Computed values

PtCo3Ni (R3m) by PBEsol → S-wave velocity of the polycrystalline material 3.078 km/s, Debye temperature from elastic constants 450.9 K
AgAuPbO2 (C2/c) by PBEsol → S-wave velocity of the polycrystalline material 1.189 km/s, Debye temperature from elastic constants 154.8 K
PuRu3B2 (P6/mmm) by PBEsol → S-wave velocity of the polycrystalline material 3.175 km/s, Debye temperature from elastic constants 451.6 K
Cu2Mo2O7 (P-1) by PBEsol → S-wave velocity of the polycrystalline material 1.864 km/s, Debye temperature from elastic constants 272.1 K